Computed values

* MgGeP2 (space group I-42d), Rh substituting for Mg, 1 in 8: PET-OMat-S+D3(BJ) (machine-learned potential) energy of substitution 1.17 eV
* Rh2CuAl8 (space group C2/m), (010) surface, 13.6 Å film: OFR2 electronic density of states near the Fermi level (within about 0.2 eV) 0.282 states/eV per atom
* InAl5PAs5 (space group P1), neutral In interstitial, 36-atom cell: r2SCAN meta-GGA calculated widest DOS gap near the Fermi level E_F 0.718 eV, calculated energy of the lowest unoccupied state relative to the highest occupied state 0.000 eV
* ThPbI2Br4 (space group Cc): DFT (PBEsol) frequency of the highest optical mode at Γ in the computed cell 196.7 cm-1, energy of mixing ΔE_mix (reference states: ThPbI6 and ThPbBr6, both in space group P-31c) 2.343 meV per atom, direction-averaged hole mass m_h (harmonic mean) 0.643 m_0
* ZrCoC (space group P-62m), neutral C vacancy (9-fold site), 27 atoms per supercell: BEEF-vdW electronic density of states near the Fermi level (within about 0.4 eV) 0.530 states/eV per atom, spin polarization ratio near the Fermi energy 4.48 %, total spin moment m_s of the cell 5.089 μ_B, maximum spin magnetic moment on a single atom 0.941 μ_B
* Pd5Ge (space group C2/m), (110) surface, 13.3 Å film: HISS (remark: doubtful: it includes the strain energy of another functional's geometry) surface energy σ 1.32 J/m²
* Sr2PdO4(0 1 0) surface (space group Pbam), film thickness 9.8 Å: r2SCAN+D3(BJ)-ATM surface energy σ 1.73 J/m²
* In8Bi7P (space group Imm2): PET-OMat-S (machine-learned potential) mean atomic volume 40.6 A^3/atom
* SrPdZnSn2 (space group P4/nmm), (100) surface, 4.5 Å film: r2SCAN+D3(BJ) electronic density of states near the Fermi level (within about 0.2 eV) 0.501 states/eV per atom
* Nb2MoGe6 (space group C222): DFT (PBEsol) electronic density of states near the Fermi level (within about 0.2 eV) 0.353 states/eV per atom, G_VRH 119.9 GPa, E_Hill 289.6 GPa, Poisson's ratio (Voigt–Reuss–Hill average) 0.208, isotropic aggregate V_P 6.174 km/s, polycrystalline transverse sound velocity 3.750 km/s
* Sc3PtNi2 (space group P4/mmm), Zr dopant on a Sc site (8-fold site), 1-in-12 replacement: DFT (PBEsol) (remark: doubtful) energy of substitution 0.19 eV
* Fe3Ni5 (space group Cmmm), Zn dopant on a Ni site (site 2 of 3), 1-in-20 replacement: SevenNet-0 (machine-learned potential) energy of substitution 0.03 eV